With PBEsol ΔSCF on r2SCAN+rVV10 geometries, we obtain for a surface Si atom (bonded to 3 Si, and to Ga of the adsorbate; 0.2 Å below the adsorbate-free surface's top heavy atom) beside reacted GaMe3 (split into C2H6Ga (on Si) and CH3 (on Si)) on bare Si(100), with buckled dimers (p(2×2)) (coverage 0.85 per nm²) (remark: its lab check passed, but had no case like this; other products may be lower) a core-level Si 2p3/2 binding energy (from the vacuum level of the adsorbate-free surface, calibrated to one measured line) of 104.29 eV and a core-level Si 2p3/2 binding-energy shift (relative to the substrate's own line) of -0.05 eV.